Computed values

When an adsorbed Ag monomer on ML 1T-HfSe<sub>2</sub> is calculated with r2SCAN+rVV10 (remark: this method missed its lab check on metal adatoms; may depend on the cell and k-mesh), the adatom adsorption energy, E<sub>ads</sub> = E(slab+atom) − E(slab) − E(atom) is -1.526 eV.